formula	method	remark	E_m of the Mo–vacancy complex on W sites, ∥ [1-10] [eV]	E_m of the Mo–vacancy complex on W sites, ∥ [11-1] [eV]
Mo diffusion along the symmetrical [1-10] tilt boundary (Σ = 3, (112) boundary plane) in body-centred cubic W	PBEsol	the same calculation in r2SCAN missed its lab check	1.63	1.38